Calculated properties

Q: What does DD-PBE0 on HSE06 geometries give for Co on Zr's site in monoclinic ZrO2 in P21/c (charge -1, spin 2, about C1 symmetry, nucleus: O with 3 Zr at 2.12 to 2.25 Å and 1 Co at 2.30 Å, 2.3 Å from the atom with the most spin)?
A: The a_iso(¹⁷O) is -7.31 MHz, the anisotropic ¹⁷O hyperfine coupling constant b (A∥ = a + 2b) is -2.54 MHz, the quadrupolar coupling constant χ of oxygen-17 is -1.05 MHz and the Voronoi spin population of the atom is 0.051 electrons.

Task: estimate the PBEsol on HSE06 geometries result for a silicon substitutional on hafnium adjacent to a scandium substitutional on hafnium (Si_Hf–Sc_Hf) in baddeleyite-type HfO2 (charge -2, spin 1/2, about C1 symmetry, nucleus: O with 1 Si at 1.68 Å, 1 Hf at 2.09 Å and 1 Sc at 2.15 Å, 1.68 Å from the atom with the most spin).
Answer: a_iso(¹⁷O) -30.3 MHz, anisotropic ¹⁷O hyperfine coupling constant b (A∥ = a + 2b) -8.04 MHz, quadrupolar coupling constant χ of oxygen-17 -2.30 MHz and Voronoi spin population of the atom 0.050 electrons

Q: What does PBEsol on HSE06 geometries give for a missing oxygen atom adjacent to a silicon substitutional on aluminum (v_O–Si_Al) in theta-Al2O3 (charge 0, spin 1/2, on the Al site with 4 O at a mean 1.77 Å and the O site with 3 Al at a mean 1.79 Å, about C1 symmetry, nucleus: O with 3 Al at 1.76 to 1.86 Å, 3.36 Å from the atom with the most spin)?
A: The a_iso(¹⁷O) is -35.6 MHz, the anisotropic ¹⁷O hyperfine coupling constant b (A∥ = a + 2b) is -2.29 MHz, the quadrupolar coupling constant χ of oxygen-17 is 4.00 MHz and the Voronoi spin population of the atom is 0.022 electrons.

Task: estimate the DD-PBE0 on HSE06 geometries result for a titanium substitutional on hafnium adjacent to a carbon substitutional on oxygen (Ti_Hf–C_O) in ordered Hf0.5Zr0.5O2 in No. 7 (polar orthorhombic phase, Hf and Zr in alternate (001) planes, charge -1, spin 1/2, on the O site with 2 Hf and 1 Zr at a mean 2.11 Å, about C1 symmetry, nucleus: O with 2 Hf at 2.04 to 2.15 Å and 1 Zr at 2.15 Å, 2.72 Å from the atom with the most spin) (remark: this charge is never the stable one).
Answer: a_iso(¹⁷O) -17.3 MHz, anisotropic ¹⁷O hyperfine coupling constant b (A∥ = a + 2b) -6.43 MHz, quadrupolar coupling constant χ of oxygen-17 1.60 MHz and Voronoi spin population of the atom 0.042 electrons

Task: estimate the r2SCAN on HSE06 geometries result for a mercury substitutional on gallium (Hg_Ga) in β-Ga2O3 (charge 0, spin 1/2, on the Ga site with 6 O at a mean 2.00 Å, about C1 symmetry, nucleus: O with 3 Ga at 1.87 to 2.10 Å and 1 Hg at 2.23 Å, 2.23 Å from the atom with the most spin) (remark: in a test radical the isotropic part was over 25% off the all-electron value).
Answer: a_iso(¹⁷O) -42.9 MHz and anisotropic ¹⁷O hyperfine coupling constant b (A∥ = a + 2b) -23.7 MHz

Q: What does r2SCAN on HSE06 geometries give for a cadmium substitutional on silicon (Cd_Si) in α-quartz SiO2 (charge -1, spin 1/2, about C1 symmetry, nucleus: O with 1 Si at 1.66 Å and 1 Cd at 2.40 Å, with the most spin) (remark: in a test radical the isotropic part was over 25% off the all-electron value)?
A: The a_iso(¹⁷O) is -86.9 MHz and the anisotropic ¹⁷O hyperfine coupling constant b (A∥ = a + 2b) is -118 MHz.

Task: estimate the r2SCAN on HSE06 geometries result for a fluorine substitutional on oxygen adjacent to an aluminum substitutional on titanium (F_O–Al_Ti) in rutile (TiO2) (charge +1, spin 1/2, about C1 symmetry, nucleus: O with 2 Ti at 1.90 to 1.99 Å and 1 Al at 1.92 Å, 2.67 Å from the atom with the most spin) (remark: in a test radical the isotropic part was over 25% off the all-electron value).
Answer: a_iso(¹⁷O) -6.85 MHz and anisotropic ¹⁷O hyperfine coupling constant b (A∥ = a + 2b) -5.59 MHz

Task: estimate the HSE06 hybrid DFT result for an interstitial hydrogen atom adjacent to an interstitial hydrogen atom (H_i–H_i) in ZrSiO4 in No. 141 (charge +1, spin 1/2, about C1 symmetry, nucleus: O with 1 Si at 1.62 Å and 2 Zr at 2.22 to 2.25 Å, 2.25 Å from the atom with the most spin) (remark: this charge is never the stable one).
Answer: a_iso(¹⁷O) 5.22 MHz, anisotropic ¹⁷O hyperfine coupling constant b (A∥ = a + 2b) -1.75 MHz, quadrupolar coupling constant χ of oxygen-17 2.98 MHz, asymmetry parameter η 0.88, Voronoi spin population of the atom 0.033 electrons and s-orbital spin population in the atom's PAW sphere -0.001 electrons